First-principles data

When trigonal Ti6O in P-31m is calculated with r2SCAN meta-GGA, the principal EFG component Vzz at the Ti site is -2.06 ×10²¹ V/m², the η of the EFG at Ti is 0.57, the modulus of the titanium nuclear quadrupole coupling e²Qq/h is 12.3 MHz, the highest pure quadrupole resonance frequency of titanium is 2.55 MHz, the principal EFG component Vzz at the O site is -0.31 ×10²¹ V/m² and the η of the EFG at O is 0.00.
We ran r²SCAN+U on cubic Ra2PuSnO6 in Fm-3m and found that its principal EFG component Vzz at the Ra site is 0.63 ×10²¹ V/m², its η of the EFG at Ra is 0.00, its principal EFG component Vzz at the Sn site is 0.44 ×10²¹ V/m², its η of the EFG at Sn is 0.00, its principal EFG component Vzz at the O site is 5.39 ×10²¹ V/m² and its η of the EFG at O is 0.12.
When FrAmBr6 in R-3m is calculated with r²SCAN+rVV10, the principal EFG component Vzz at the Fr site is -2.71 ×10²¹ V/m², the η of the EFG at Fr is 0.05, the principal EFG component Vzz at the Br site is 23.4 ×10²¹ V/m², the η of the EFG at Br is 0.12, the modulus of the bromine nuclear quadrupole coupling e²Qq/h is 175 MHz and the highest pure quadrupole resonance frequency of bromine is 87.5 MHz.
We ran r2SCAN meta-GGA on trigonal FrPtIO6 in P312 and found that its principal EFG component Vzz at the O site is -15.0 ×10²¹ V/m², its η of the EFG at O is 0.73, its modulus of the oxygen nuclear quadrupole coupling e²Qq/h is 9.29 MHz and its highest pure quadrupole resonance frequency of oxygen is 2.57 MHz.